compound  system  theory  remark  result
clean Si(001)-2x1  reaction H2S(g) → SH* + H* (dissociative adsorption) at the two atoms of one dimer (bare Si and bare Si), lateral cell area of 2.36 nm²  HSE06-D3(BJ)//r²SCAN+rVV10  not checked against measurements  adsorption energy of the reactant before it reacts (negative values mean binding) -1.09 eV; reaction energy with the separated reactants as the zero of energy, to the product -2.65 eV
(0001) surface of β-Si₃N₄ covered by 6.0 NH₂ and 6.0 NH per nm²  reaction N-H* + SiMe(NMe2)3 → N-SiMe(NMe2)2* + HNMe2 (first ligand exchange), lateral cell area of 1.50 nm²  r²SCAN+rVV10  not checked against measurements  adsorption energy of the reactant before it reacts (negative values mean binding) -0.66 eV; E_rxn (separated products vs. separated reactants) -0.39 eV; product-complex energy relative to the separated reactants (products adsorbed, not yet desorbed) -0.75 eV; energy cost of desorbing the gaseous product from the surface 0.36 eV
OH-terminated α-Al₂O₃(0001) with a bridging-OH coverage of 15.3 per nm²  reaction O-H* + Hf(OMe)4 → O-Hf(OMe)3* + MeOH (first ligand exchange), lateral cell area of 1.37 nm²  ωB97M-V//r²SCAN+rVV10  not checked against measurements  adsorption energy of the reactant before it reacts (negative values mean binding) -1.98 eV; E_rxn (separated products vs. separated reactants) -1.59 eV; reaction energy ΔE, separated reactants → separated products, at the most favorable site found -1.70 eV; product-complex energy relative to the separated reactants (products adsorbed, not yet desorbed) -2.35 eV; energy cost of desorbing the gaseous product from the surface 0.76 eV
α-cristobalite SiO2(101) with 4.9 single silanols per nm²  etch step (*O)3Si(CH3) + H2O(g) → (*O)2Si(CH3)(OH) + *OH (H2O breaking the Si-O back bond), 1.63 nm² cell  HSE06-D3(BJ)//r²SCAN+rVV10 with a ωB97M-V cluster correction  not checked against measurements  ΔE_ads prior to reaction (< 0 when bound) -0.56 eV; product energy minus the sum of the isolated reactant energies 0.00 eV
Cl/Ge(001)-(2×1)  reaction SiH4(g) + Cl* → SiH3* + HCl(g) (exchange with a surface group; the two bonds swap partners) at a surface Ge atom, lateral cell area of 2.56 nm²  rev-vdW-DF2//r²SCAN+rVV10  not checked against measurements  adsorption energy of the reactant before it reacts (negative values mean binding) -0.10 eV; E_rxn (separated products vs. separated reactants) 0.15 eV; product-complex energy relative to the separated reactants (products adsorbed, not yet desorbed) 0.07 eV; energy cost of desorbing the gaseous product from the surface 0.08 eV
H-covered Si(001)-2×1  reaction PH3(g) + H* → PH2* + H2(g) (exchange with a surface group; the two bonds swap partners) at a surface Ge atom next to Si, 2.36 nm² cell  rev-vdW-DF2//r²SCAN+rVV10  not checked against measurements  adsorption energy of the reactant before it reacts (negative values mean binding) -0.20 eV; E_rxn (separated products vs. separated reactants) -0.36 eV; product-complex energy relative to the separated reactants (products adsorbed, not yet desorbed) -0.39 eV; energy cost of desorbing the gaseous product from the surface 0.03 eV
amorphous HfO₂ surface bearing 6.7 OH per square nanometre  etch step HF(g) → F (on 1 Hf) + H (on 1 O) (HF splitting its H-F bond, starting over Hf and O), A = 1.19 nm² per surface cell  RPBE//r²SCAN+rVV10  not checked against measurements; one patch of a glass that a learned potential made  ΔE_ads before reaction (negative if bound) -0.55 eV; reaction energy with the separated reactants as the zero of energy -0.32 eV
H-covered 4H-SiC(0001) with bilayer steps  reaction SiCl2(g) + H* → SiHCl2* (insertion in a surface bond) at a surface C atom at a step's edge, 2.62 nm² cell  ωB97M-V//r²SCAN+rVV10 with a CCSD(T) cluster correction  not checked against measurements  adsorption energy of the reactant before it reacts (negative values mean binding) -0.46 eV; reaction energy with the separated reactants as the zero of energy, to the product -1.34 eV